{"compound": "WMoSe2Te2", "space_group": "P3m1", "system": "Sb substituting for W (next to 6 Se), 16.7% Sb", "method": "r2SCAN", "remark": "doubtful", "total spin moment m_s of the cell [Bohr magnetons]": 0.132, "largest single-site spin moment (m_max) [Bohr magnetons]": 0.043}
{"compound": "FeNbB", "space_group": "#157", "system": "neutral Fe vacancy (V_Fe), supercell size: 27 atoms", "method": "PBEsol", "remark": "doubtful", "total spin moment m_s of the cell [Bohr magnetons]": 2.474}
{"compound": "MgSiO3", "space_group": "#2", "system": "Li atom occupying a Mg lattice site (Li_Mg), 1/6 substitution", "method": "PBE", "total spin moment m_s of the cell [Bohr magnetons]": 1, "largest single-site spin moment (m_max) [Bohr magnetons]": 0.149}
{"compound": "BaSb2O6", "space_group": "#162", "system": "neutral Sb self-interstitial (Sb_i), supercell size: 27 atoms", "method": "PBE", "total spin moment m_s of the cell [Bohr magnetons]": 1, "largest single-site spin moment (m_max) [Bohr magnetons]": 0.255}
{"compound": "ordered Ge2.5Si0.5N4", "space_group": "#82", "system": "neutral N vacancy (V_N) (next to 3 Ge), supercell size: 28 atoms", "method": "PBE", "total spin moment m_s of the cell [Bohr magnetons]": 1, "largest single-site spin moment (m_max) [Bohr magnetons]": 0.227}
{"compound": "SnHfS4", "space_group": "#156", "system": "Sb atom occupying a Sn lattice site (Sb_Sn), 25% Sb doping", "method": "PBE0", "remark": "doubtful", "total spin moment m_s of the cell [Bohr magnetons]": 0.500, "largest single-site spin moment (m_max) [Bohr magnetons]": 0.084}
{"compound": "Cd2ZnSSe2", "space_group": "#8", "system": "neutral Zn vacancy (V_Zn), supercell size: 30 atoms", "method": "PBE", "remark": "doubtful", "total spin moment m_s of the cell [Bohr magnetons]": 0.389, "largest single-site spin moment (m_max) [Bohr magnetons]": 0.036}
{"compound": "beta-Si3N4", "system": "neutral N vacancy (V_N) (site 2 of 2), supercell size: 28 atoms", "method": "PBE+D3(BJ)", "remark": "doubtful", "total spin moment m_s of the cell [Bohr magnetons]": 0.433, "largest single-site spin moment (m_max) [Bohr magnetons]": 0.111}
{"compound": "Mg2SnSiN4", "space_group": "I-4", "system": "Ag substituting for Mg (site 1 of 2), 1 in 8", "method": "AM05", "remark": "doubtful", "total spin moment m_s of the cell [Bohr magnetons]": 0.109, "largest single-site spin moment (m_max) [Bohr magnetons]": 0.028}
{"compound": "Mg3Zn5Te8", "space_group": "Pmm2", "system": "Ag substituting for Zn (site 3 of 3), 1 in 10", "method": "HSEsol", "remark": "doubtful", "total spin moment m_s of the cell [Bohr magnetons]": 0.006, "largest single-site spin moment (m_max) [Bohr magnetons]": 0.000}
{"compound": "ordered Ge1.5Si1.5N4", "space_group": "#6", "system": "Al atom occupying a Ge lattice site (Al_Ge) (site 2 of 3), 1/6 substitution", "method": "PBE+D3(BJ)", "remark": "doubtful", "total spin moment m_s of the cell [Bohr magnetons]": 0.001, "largest single-site spin moment (m_max) [Bohr magnetons]": 0.000}
{"compound": "ScLuSi2O7", "space_group": "#5", "system": "N atom occupying an O lattice site (N_O) (site 3 of 4), 1/21 substitution", "method": "PBEsol", "total spin moment m_s of the cell [Bohr magnetons]": 1, "largest single-site spin moment (m_max) [Bohr magnetons]": 0.460}
{"compound": "ordered Hf0.5Zr0.5Se2", "space_group": "#164", "system": "neutral Zr vacancy (V_Zr), supercell size: 36 atoms", "method": "PBE+D3(BJ)", "remark": "doubtful: the moment doesn't fit the electron count, so bands are partly filled on this k-mesh", "total spin moment m_s of the cell [Bohr magnetons]": 1.731, "largest single-site spin moment (m_max) [Bohr magnetons]": 0.177}
{"compound": "wurtzite CdTe", "space_group": "P63mc", "system": "neutral Cd vacancy, 36-atom cell", "method": "r2SCAN", "remark": "doubtful: the moment doesn't fit the electron count, so bands are partly filled on this k-mesh", "total spin moment m_s of the cell [Bohr magnetons]": 0.500, "largest single-site spin moment (m_max) [Bohr magnetons]": 0.059}
{"compound": "TiLi4O4", "space_group": "#63", "system": "Sc atom occupying a Ti lattice site (Sc_Ti), 1/4 substitution", "method": "AM05", "total spin moment m_s of the cell [Bohr magnetons]": 1, "largest single-site spin moment (m_max) [Bohr magnetons]": 0.186}
{"compound": "cubic spinel In2CdO4", "system": "neutral Cd vacancy (V_Cd), supercell size: 28 atoms", "method": "PBE", "total spin moment m_s of the cell [Bohr magnetons]": 2, "largest single-site spin moment (m_max) [Bohr magnetons]": 0.505}
{"compound": "Sb2SeTe2", "system": "P atom occupying a Se lattice site (P_Se) in a sheet, 25% P doping", "method": "PBE", "remark": "doubtful", "total spin moment m_s of the cell [Bohr magnetons]": 0.150, "largest single-site spin moment (m_max) [Bohr magnetons]": 0.009}
{"compound": "Cu2O", "space_group": "Pn-3m", "system": "F substituting for O, 1 in 8", "method": "RPBE", "remark": "doubtful", "total spin moment m_s of the cell [Bohr magnetons]": 0.001, "largest single-site spin moment (m_max) [Bohr magnetons]": 0.000}
{"compound": "GeBi2Sb2Te7", "space_group": "P-3m1", "system": "neutral Te-on-Sb antisite, 36-atom cell", "method": "rev-vdW-DF2", "remark": "doubtful", "total spin moment m_s of the cell [Bohr magnetons]": 0.142, "largest single-site spin moment (m_max) [Bohr magnetons]": 0.019}
{"compound": "ordered GaSe0.5S0.5", "space_group": "#160", "system": "Cl atom occupying a S lattice site (Cl_S) (site 1 of 2), 1/8 substitution", "method": "LDA", "remark": "doubtful: the moment doesn't fit the electron count, so bands are partly filled on this k-mesh", "total spin moment m_s of the cell [Bohr magnetons]": 0.630, "largest single-site spin moment (m_max) [Bohr magnetons]": 0.127}
{"compound": "Janus SnSSe", "space_group": "#156", "system": "As atom occupying a Se lattice site (As_Se), 16.7% As doping", "method": "r2SCAN+rVV10", "remark": "doubtful: the moment doesn't fit the electron count, so bands are partly filled on this k-mesh", "total spin moment m_s of the cell [Bohr magnetons]": 0.744, "largest single-site spin moment (m_max) [Bohr magnetons]": 0.154}
{"compound": "CdZn4S4Se", "space_group": "Cm", "system": "neutral Zn vacancy (site 1 of 4), 30-atom cell", "method": "LDA", "remark": "doubtful", "total spin moment m_s of the cell [Bohr magnetons]": 0.209, "largest single-site spin moment (m_max) [Bohr magnetons]": 0.039}
{"compound": "SnPbBa2O6", "space_group": "#12", "system": "neutral Ba vacancy (V_Ba), supercell size: 30 atoms", "method": "PBE", "total spin moment m_s of the cell [Bohr magnetons]": 1.999, "largest single-site spin moment (m_max) [Bohr magnetons]": 0.141}
{"compound": "WO2", "system": "P atom occupying an O lattice site (P_O) in a sheet, 4.17% P doping", "method": "HSE06", "remark": "doubtful", "total spin moment m_s of the cell [Bohr magnetons]": 0.499, "largest single-site spin moment (m_max) [Bohr magnetons]": 0.034}